Calculated properties

Calculations on La4Ni4Ge2AsP (space group Imm2) with vdW-DF3-opt1 yield an average DOS within approximately ±0.4 eV of the Fermi level of 0.708 states/eV per atom. With BEEF-vdW, we obtain for RuOs3Ta12 (space group I4/mmm, #139) an average DOS within approximately ±0.4 eV of the Fermi level of 0.514 states/eV per atom. Calculations on Mo9Ta3W4 (space group Pm-3m, #221) ((110) biaxial strain, ε∥ = +2.4%, ε⊥ = 0) with r2SCAN yield an average DOS within approximately ±0.4 eV of the Fermi level of 0.447 states/eV per atom, an energy relative to the unstrained structure of 32.61 meV/atom and an average in-plane stress (σxx + σyy)/2 (tensile > 0) of 13.18 GPa. Calculations on WHfS2Te2 (space group P-3m1) (-1% biaxial strain in the (0001) plane) with HSE06+D3(BJ) yield an average DOS within approximately ±0.4 eV of the Fermi level of 0.344 states/eV per atom. Calculations on low-temperature monoclinic barium bismuth oxide (space group P2_1/c, #14) (+3.6% [010]/[100] shear strain) with LDA yield an average DOS within approximately ±0.4 eV of the Fermi level of 0.088 states/eV per atom. Calculations on Zn2CoFeV8 (space group I4/mmm, #139) with mBEEF (remark: doubtful) yield an average DOS within approximately ±0.4 eV of the Fermi level of 0.929 states/eV per atom, a spin polarisation of the electronic states near the Fermi level of 11.62 % and a maximum atom-resolved spin moment of 1.655 μ_B. With r2SCAN+SOC, we obtain for In2Cu9Ge (space group P4/mmm, #123) an average DOS within approximately ±0.4 eV of the Fermi level of 0.276 states/eV per atom. Calculations on Zn13Fe (space group C2/m, #12) with r2SCAN yield an average DOS within approximately ±0.4 eV of the Fermi level of 0.269 states/eV per atom. With PBEsol, we obtain for Fe13Ge3 (space group Pm-3m, #221) (uniaxial strain ∥ [110]: +0.75%) an average DOS within approximately ±0.4 eV of the Fermi level of 0.972 states/eV per atom, a spin polarisation of the electronic states near the Fermi level of -2.32 %, a maximum atom-resolved spin moment of 2.484 μ_B, an energy relative to the unstrained structure of 0.398 meV/atom and a stress along the uniaxial loading direction (positive for tension) of 1.562 GPa. Calculations on CoAg2Ni6Cu6 (space group Fmm2) with OFR2 yield an average DOS within approximately ±0.4 eV of the Fermi level of 0.858 states/eV per atom, a spin polarisation of the electronic states near the Fermi level of -53.03 % and a maximum atom-resolved spin moment of 1.792 μ_B. With SCAN+rVV10, we obtain for Ir21B6Sn2 (space group Fm-3m) (at 5 GPa) an average DOS within approximately ±0.4 eV of the Fermi level of 0.583 states/eV per atom. With r2SCAN, we obtain for Al6Ga2N4Sb3As (space group Cm, #8) (uniaxial strain ∥ [010]: +4.5%) an average DOS within approximately ±0.4 eV of the Fermi level of 0.167 states/eV per atom, an energy relative to the unstrained structure of 9.852 meV/atom and a stress along the uniaxial loading direction (positive for tension) of 4.148 GPa. With N12, we obtain for Ge2Sn7C3 (space group Cm, #8) an average DOS within approximately ±0.4 eV of the Fermi level of 0.310 states/eV per atom. With r2SCAN, we obtain for Nb2CoIrNi8 (space group P-4m2) (remark: doubtful: two programs disagree under PBEsol) an average DOS within approximately ±0.4 eV of the Fermi level of 0.759 states/eV per atom. Calculations on Ti3C (space group Pnma, #62) with HSE06 yield an average DOS within approximately ±0.4 eV of the Fermi level of 0.304 states/eV per atom. With PBEsol, we obtain for ordered Ta0.25Nb0.75N (space group Pmm2, #25) an average DOS within approximately ±0.4 eV of the Fermi level of 0.205 states/eV per atom. With HSE06+D3(BJ), we obtain for ordered ZrS1.25Te0.75 (space group Pm, #6) (at the lattice parameters of Pt4S5Te3) (remark: doubtful: a control may not isolate what it is meant to, or may not be quite as described) an average DOS within approximately ±0.4 eV of the Fermi level of 0.117 states/eV per atom. Calculations on CoNiAlSi2 (space group P21/m) with PBEsol yield an average DOS within approximately ±0.4 eV of the Fermi level of 0.239 states/eV per atom and a total energy with respect to the P2/c-ordered phase of 2.527 meV/atom. Calculations on BiPbIn (space group Pnma, #62) with AM05 (remark: doubtful) yield an average DOS within approximately ±0.4 eV of the Fermi level of 0.491 states/eV per atom. Calculations on Ti6C3S2 (space group C2/m, #12) (under biaxial strain of +2% in the (100) plane) with HSEsol yield an average DOS within approximately ±0.4 eV of the Fermi level of 0.355 states/eV per atom, an energy relative to the unstrained structure of 9.542 meV/atom and an average in-plane stress (σxx + σyy)/2 (tensile > 0) of 5.950 GPa. Calculations on NiSeS (space group P213) with BEEF-vdW yield an average DOS within approximately ±0.4 eV of the Fermi level of 0.715 states/eV per atom. Calculations on In6AgZnAu4Y4Cd2 (space group Imm2, #44) with r2SCAN yield an average DOS within approximately ±0.4 eV of the Fermi level of 0.309 states/eV per atom. With SG4, we obtain for SnNi2Sr2Si3 (space group Cm, #8) (uniaxial strain ∥ [100]: +1.5%, transverse dimensions constant) an average DOS within approximately ±0.4 eV of the Fermi level of 0.469 states/eV per atom. With PBEsol, we obtain for Ni5Ge (space group Cmme) (spins ferromagnetic) an average DOS within approximately ±0.4 eV of the Fermi level of 1.383 states/eV per atom, a spin polarisation of the electronic states near the Fermi level of -10.69 % and a maximum atom-resolved spin moment of 0.163 μ_B.